Calculated properties

1. PtBaTl2O4 (I-4m2, No. 119): OFR2 ΔEf -1.12 eV/atom